DFT results

| Compound | Symmetry | Functional | Result |
|---|---|---|---|
| Li2AgTcCl8 | C2/m | r2SCAN | EFG tensor eigenvalue Vzz for Li 0.084 ×10²¹ V/m²; quadrupole asymmetry parameter for lithium 0.13; unsigned quadrupole coupling constant (QCC) of Li 0.081 MHz; position of the highest-frequency peak in the lithium NQR spectrum 0.041 MHz; EFG tensor eigenvalue Vzz for Ag -5.12 ×10²¹ V/m²; quadrupole asymmetry parameter for silver 0.38 |
| KFe2S3 | Cmcm | r2SCAN | EFG tensor eigenvalue Vzz for K 0.41 ×10²¹ V/m²; quadrupole asymmetry parameter for potassium 0.34; unsigned quadrupole coupling constant (QCC) of K 0.592 MHz; position of the highest-frequency peak in the potassium NQR spectrum 0.302 MHz; EFG tensor eigenvalue Vzz for Fe 3.01 ×10²¹ V/m²; quadrupole asymmetry parameter for iron 0.38 |